formula & case & theory & remark & result \\
\hline
amorphous SiO$_{2}$ surface model (OH coverage = 4.1 nm⁻²) & band of the antisymmetric C-H stretch of CH3 bonded to Si (4 modes per cell) at the reacting site after the step O-H* + SiMe3(OMe) → O-SiMe2(OMe)* + CH4, lateral cell size 1.5 nm² & PBEsol & not checked against measurements; one small patch, and a learned potential made the glass; the product may have lower forms; rough, from few k-points & IR intensity per cell summed over both in-plane directions 1500 km/mol \\
pristine Mo(110) & band of the symmetric Mo-Si stretch of SiH bonded to three Mo (one mode per cell) at the reacting site before the step Cl* + SiH3* → SiH3Cl (earlier: SiH3Cl dissociates at its bond to Cl), lateral cell size 1.1 nm² & r2SCAN+rVV10 & not checked against measurements & absolute IR intensity A per cell (E-field perpendicular to the surface) 1.9 km/mol \\
surface-hydroxylated α-Al$_{2}$O$_{3}$(0001) with bridge-bonded OH at an areal density of 15.3 nm⁻² & band of the O-H stretch of hydrogen-bonded OH bonded to two Al (the higher in wavenumber of 2 such; one mode per cell) at the reacting site after the step O-SiMe3* + AlMe3 → O-AlMe2* + SiMe4 (earlier: SiMe3(NMe2) binds at O-H and loses NMe2 as HNMe2), lateral cell size 1.4 nm² & PBEsol & not checked against measurements; the product may have lower forms; rough, from few k-points & IR intensity per cell summed over both in-plane directions 28 km/mol \\
(2×1)-reconstructed Si(100) surface with each dimer capped by one NH$_{2}$ and one H and all NH$_{2}$ on the same side of the row & band of the rock of CH3 bonded to C (mixed with the rock of CH2 bonded to C and N; the lower in wavenumber of 2 such; 2 modes per cell) at the reacting site after the step N-H* + Hf(NEtMe)4 → N-Hf(NEtMe)3* + HNEtMe, lateral cell size 1.2 nm² & PBEsol & not checked against measurements; the product may have lower forms & absolute IR intensity A per cell (E-field perpendicular to the surface) 1.1 km/mol \\
pristine Ru(0001) & band of the bend of CH bonded to two C and Ru (the 6th highest in wavenumber of 7 such; 3 modes per cell) at the reacting site after the step C5H5* → C5H4* + H* (earlier: Cp is adsorbed alone), lateral cell size 1.0 nm² & PBEsol & not checked against measurements; the product may have lower forms & absolute IR intensity A per cell (E-field perpendicular to the surface) 21 km/mol \\
pristine Ir(111) & band of the twist of NH2 bonded to two Ir (the lower in wavenumber of 2 such; one mode per cell) at the reacting site after the step N2H4 → NH2* + NH2* (N2H4 dissociates at its N-N bond), lateral cell size 1.0 nm² & PBEsol & not checked against measurements; the product may have lower forms & absolute IR intensity A per cell (E-field perpendicular to the surface) 0.0 km/mol \\
anatase TiO$_{2}$(001) surface carrying 4.7 terminal OH groups per nm² & band of the bend of OH bonded to Ti (mixed with the torsion of OH bonded to Ti; the 3rd highest in wavenumber of 4 such; 2 modes per cell), lateral cell size 1.3 nm² & rev-vdW-DF2 & not checked against measurements; the real surface's full reconstruction is left out & absolute IR intensity A per cell (E-field perpendicular to the surface) 2.7 km/mol \\
amorphous InGaZnO$_{4}$ surface model (OH coverage = 6.9 nm⁻²) & band of the O-H stretch of OH bonded to Ga (one mode per cell) at the reacting site after the step O-SiH3* + H2O → O-SiH2(OH)* + H2 (earlier: SiH3(NiPr2) binds at O-H and loses NiPr2 as HNiPr2), lateral cell size 1.2 nm² & rev-vdW-DF2 & not checked against measurements; one small patch, and a learned potential made the glass; the product may have lower forms & absolute IR intensity A per cell (E-field perpendicular to the surface) 1.6 km/mol \\